Calculated properties

We ran r²SCAN on TiMn3Rh4 in #123 and found that its max. atomic-sphere spin moment m_s is 3.93 μ_B.
We ran r²SCAN+U on BaFeCr2O8 in #2 and found that its max. atomic-sphere spin moment m_s is 3.46 μ_B.
When Y2ZnRhO6 in #14 is calculated with r²SCAN, the max. atomic-sphere spin moment m_s is 0.49 μ_B and the energy difference E_non-AM − E_AM between the most stable non-altermagnetic and altermagnetic orders is -5.1 meV per magnetic atom.
When PuHI2 in #160 is calculated with r²SCAN+rVV10, the max. atomic-sphere spin moment m_s is 4.42 μ_B.